PET-OMAD-S (machine-learned potential) run on Ti4Nb3 in P21/m, neutral Ti vacancy (site 1 of 4), 28-atom cell, Nb-rich finished: defect formation energy = 1.7 eV